* Fr2PbCl4 in I4/mmm: DFT-HSE06 calculated least direct gap 3.31 eV, calculated band gap with spin-orbit coupling 2.37 eV, calculated least direct gap with spin-orbit coupling 2.37 eV
* PaCrPtO$_{6}$ in P$\bar{3}$1c: DFT-HSE06 calculated least direct gap 3.35 eV, calculated band gap with spin-orbit coupling 3.28 eV